Calculated properties

Task: estimate the HSE06 hybrid DFT result for 3-fold coordinated V_O with a neighboring Ti atom in HfO2 for Δμ(O) = −4 eV.
Answer: first-electron relaxation energy 1.05 eV, optical trap energy of the first electron 3.53 eV and binding energy (BE) 0.527 eV

Task: estimate the VASP (HSE06 single points, Freysoldt) result for a monovacancy in Y2O3 (CN = 4 site, Δμ(O) = −4 eV).
Answer: first-electron relaxation energy 0.970 eV, optical trap energy of the first electron 3.68 eV and binding energy (BE) 0.000 eV